Calculated properties

S replacing Cu at the coincident-site interface formed by Al-terminated θ-CuAl2(001) and Ta-terminated WC-type TaN(0001), most favorable segregation site, 1 solute per 1.08 nm², supercell with 3:15 surface cells, rotation angle 15°, in-plane strains in TaN of 0.1% and -3.7%
functional: r²SCAN
remark: an idealized interface, with no sites tried inside the TaN
r_min(S–Cu) measured from the solute: 2.20 Å
r_min(S–Al) measured from the solute: 2.26 Å
Bader charge of the S solute: -1.70 e
Voronoi volume of the S solute: 16.8 Å^3

H_i migration along the (10-11) twin boundary of WC-structure TaN
functional: RPBE
remark: not checked against measurements
defect segregation energy with respect to bulk TaN (negative = bound): -1.10 eV

cubic BN, Mg replacing B neighboring a H interstitial, charge 0, atom: Mg with 4 N at 1.82 to 1.84 Å, part of the defect
functional: HSE06 ΔSCF on r²SCAN geometries
remark: such values missed their lab check, which had only other elements; the frozen core may make Mg's shifts 10 to 20% too large
Mg 2p BE shift referenced to the magnesium-on-boron defect with charge -1: 1.46 eV

BaTiO3-based perovskite alloy with 1 Zn on the Ti sublattice and 2 La on the Ba sublattice per 8 formula units, lowest-energy configuration found, zero stress, space group Cm, pseudocubic axes with a ≤ b ≤ c
functional: PBEsol on r²SCAN+rVV10 geometries
remark: not checked against measurements
mean Born dynamical charge of titanium in the a direction: 6.48 e
average Ti Born charge Z* parallel to b: 6.05 e
mean titanium Born dynamical charge along c: 6.05 e
mean Born dynamical charge of zinc in the a direction: 2.85 e
average Zn Born charge Z* parallel to b: 2.90 e
mean zinc Born dynamical charge along c: 2.90 e

hydroxylated (001) surface of anatase TiO2 with 4.7 terminal OH groups per nm², surface O atom (bonded to 2 Ti, and to Ti of the adsorbate; 1.1 Å below the adsorbate-free surface's top heavy atom) beside the adsorbed product of the step O-H* + Ti(OMe)4 → O-Ti(OMe)3* + MeOH, at a coverage of 0.78/nm²
functional: r²SCAN on r²SCAN+rVV10 geometries
remark: the real surface's full reconstruction is left out; the product may have lower forms
ground-state Bader charge of O: -1.17 e
Bader atomic charge q(O) in the core-hole final state, hole charge counted: -0.76 e

monoclinic HfO2 (P21/c, #14), N replacing O neighboring N replacing O, most stable configuration of each charge state
functional: HSE06
remark: an unsure charge correction; not checked against measurements
linear pressure coefficient of ε(+4/+3) − E_VBM: -26 meV/GPa
pressure dependence of the (+4/+3) level depth below EC, d(EC − ET)/dP: 27 meV/GPa

amorphous In-Ga-Zn oxide (In:Ga:Zn = 1:4:1), O atom (bonded to 1 In, 1 Ga and 1 Zn; 3.62 Å from the defect) at an O vacancy (charge 0; the missing O was bonded to 1 In, 1 Ga and 1 Zn; nearest metals Ga at 1.5 Å, In at 1.8 Å, Zn at 2.5 Å, Ga at 3.3 Å and Ga at 3.5 Å)
functional: r²SCAN
remark: such values missed their lab check; a learned potential made the glass
¹⁷O quadrupole coupling C_Q (eQV_zz/h): -4.53 MHz
EFG tensor asymmetry: 0.87

cubic CoSi2 (Fm-3m, #225), Ga randomly substituted for Si, 4% of Si sites, equivalent to 2.9 per 100 total lattice sites
functional: PBEsol
Fermi-level DOS per atom: 0.37 states/(eV atom)

2H-WS2 (P63/mmc), Ti on W's site, 2H polytype, at the measured lattice, charge 0, atom: S with 2 W at 2.39 Å and 1 Ti at 2.40 Å, 2.4 Å from the defect
functional: r²SCAN
ground-state Bader charge of S: -0.74 e

Zn at the Σ9 (114)[1-10] symmetric tilt grain boundary in fcc Cu, substituting for Cu, 0.92 solute atoms per nm²
functional: r²SCAN + Landauer transport
remark: this method missed its lab check on pure metals' clean boundaries; a lower structure may exist; may not be converged
excess specific resistance relative to the clean boundary: 0 fΩ m²
specific resistance: 0.117 fΩ m²
mean electron reflectivity: 11.7 %
Landauer–Büttiker conductance per unit area: 0.9997 ×10¹⁵ S/m²

zinc blende GaAs, diffusion of Ga-site Hf via Ga vacancies, path: the lowest for long-range travel, charge -2
functional: PBEsol
remark: a rival form or path lies close; the same calculation in r2SCAN missed its lab check
migration volume (positive if pressure raises the barrier): 1.9 Å^3
lowest slope of migration energy vs. tensile biaxial strain in the (001) plane among hop orientations: -44 meV/%
maximum ∂Em/∂ε_biax over orientations, (001) plane, tensile strain positive: 29 meV/%
(∂Em/∂ε)_min over orientations, uniaxial stress along [110], tension positive: -31 meV/%
(∂Em/∂ε)_max over orientations, uniaxial stress along [110], tension positive: 39 meV/%

H interstitial close to the Si(110)/SiO2 interface, 4.4 Å deep in the amorphous SiO2 measured from interface #1, number of bonds: 1 to O for charge +1 e, 1 to Si for charge -1 e
functional: HISS
remark: one site in one model; one charge is only metastable; its depth differs with its charge; the same calculation in HSE06 missed its lab check
+1/0 CTL with respect to the VBM of Si: 1.76 eV

gaseous Fe(cod), name: (1,5-cyclooctadiene)iron
functional: ωB97X-D3(BJ)
shortest Fe–C bond length (central atom to ligand): 2.018 Å
longest centre–ligand distance r_max(Fe–C): 2.023 Å

surface W vacancy on C11b WSi2(101) with Si termination, non-reconstructed surface, lowest-γ termination
functional: PBEsol + transition-state theory with r²SCAN vibrations
remark: the same calculation in r2SCAN missed its lab check on pure metals' adatoms; a lower path may exist; a lower form of the defect may exist; may depend on the cell's size; may not be converged with the cell's size; uses lower magnetic states in which it wasn't relaxed; this ideal face wouldn't be stable in equilibrium
log10 D of the defect itself, not weighted by its concentration, in cm²/s at 300 °C along [010]: -25.5
log10 of the surface diffusion coefficient for mass transport times layer thickness, δD_s in cm³/s, at 100 °C along [010] for the stoichiometric crystal: -63.0
log10 of the surface diffusion coefficient for mass transport times layer thickness, δD_s in cm³/s, at 300 °C along [010] for the stoichiometric crystal: -43.5
log10 of the surface diffusion coefficient for mass transport times layer thickness, δD_s in cm³/s, at 400 °C along [010] for the stoichiometric crystal: -38.1

bare Si(100), with buckled dimers (p(2×2)), O atom (bonded to Mo, and to Si of the surface; O-Mo 1.89 Å, O-surface Si 1.68 Å) of intact adsorbed MoO2Cl2, coverage 0.85 per nm²
functional: PBEsol ΔSCF on r²SCAN+rVV10 geometries
remark: its lab check passed, but had no case like this; at best metastable, as a reacted form is lower; less sure, as electrons probably drifted into a level that the hole pulls down
O 1s binding energy (referenced to the vacuum level of the adsorbate-free surface, calibrated to one measured line): 536.20 eV

homogeneous gas-phase protolytic reaction between BHBr2 and H2 producing BH2Br and HBr
functional: transition-state theory with Eckart tunneling on PW6B95-D3(BJ)//ωB97X-D3(BJ)
remark: the same calculation in ωB97M-V missed its lab check on rates
log10 k_HPL at 100 °C (k in cm³/molecule/s): -27.9
log10 k_HPL at 200 °C (k in cm³/molecule/s): -24.5
log10 k_HPL at 300 °C (k in cm³/molecule/s): -22.2
log10 k_HPL at 400 °C (k in cm³/molecule/s): -20.6

non-crystalline Ga-Zn oxide of metal composition Ga:Zn = 1:1, O atom (bonded to 2 Ga and 2 Zn at 1.92 to 2.09 Å), defect-free, melt-quenched sample 8
functional: r²SCAN with semicore states
remark: such values missed their lab check; a learned potential made the glass
¹⁷O quadrupole coupling C_Q (eQV_zz/h): 3.16 MHz

one Cu adatom at the triangular-microfaceted B step of the Re(0001) surface
functional: r²SCAN+rVV10
remark: this method missed its lab check on metal adatoms
atomic adsorption energy at the ascending step edge, relative to the free atom (negative if bound): -4.146 eV

a-Si3N4 with F and NH after structural rearrangement, one impact of a neutral 50 eV Ar atom, incident at 75° from the normal, on a line that passes 0.80 Å from H 0.7 Å above the top and 1.53 Å from N at the top, slab at 0 K
functional: r²SCAN molecular dynamics
remark: not checked against measurements; one trajectory, not a mean; a learned potential made the glass
kinetic energy Ek of Ar after scattering from the surface: 27.97 eV
percentage of initial kinetic energy retained by the reflected argon: 55.9 %
Ar reflection angle (from the surface normal): 64 degrees
angle between the incoming and outgoing velocity vectors of the reflected argon: 45 degrees

hexagonal MoC (P-6m2, #187), Mg replacing Mo
functional: r²SCAN
remark: not checked against measurements
defect formation energy of dissolved Mg, chemical potentials fixed by bulk Mg and bulk Mo: 3.52 eV

(Be, Ti)-codoped w-AlN with Be on 16.7% and Ti on 16.7% of cation sites, zero stress, single Al32Be8Ti8N48 SQS, lowest-energy unconstrained switching path found, 48 f.u. reversed
functional: r²SCAN
remark: not checked against measurements
polarization switching barrier: 58.0 meV per formula unit

α-Al2O3 (R-3c, #167), Li replacing Al, N↑ − N↓ equivalent to 1 μB at q = +1 and 0 μB at q = 0
functional: r²SCAN
remark: the spin is unsure; such values missed their lab check
energy of the effective phonon mode at charge +1, 1D configuration coordinate for the +1/0 transition: 46 meV
E_rel (q = 0, from the q = +1 geometry): 1.26 eV
S (q = 0, from the q = +1 geometry): 17
energy of the effective phonon mode at charge 0, 1D configuration coordinate for the +1/0 transition: 63 meV
emission FWHM at 0 K for electron capture in charge state +1: 0.80 eV

solid Li2(diglyme)(hfac)2(H2O), molecular crystal in P-1 with Z = 2 in the primitive cell, ordered approximant of a disordered structure
functional: rev-vdW-DF2
remark: this method missed its lab check on differences between like compounds; this functional's sublimation energies depend on the pseudopotentials
ΔH_subl at T = 298 K: 168.6 kJ/mol

hexagonal La2O3, Hf replacing La neighboring N replacing O, charge 0, at a 4-fold site of O, C3v symmetry, local vibrational mode: the 3rd highest of 3, mostly of atoms other than the defect's N, 2-fold degenerate
functional: r²SCAN
remark: its lab check passed, but had no case like this; may lie within the host's longitudinal optical band
vibrational frequency in the harmonic approximation: 568 cm⁻¹
harmonic wavenumber after ¹⁴N → ¹⁵N isotopic substitution at the defect N atom: 567 cm⁻¹